{"compound": "InP", "system": "interstitial N, charge-neutral, 1 unpaired spin", "method": "r2SCAN", "shortest N–P interatomic distance [Å]": 1.62, "N–In interatomic distance (2 closest In neighbours) [Å]": 2.17}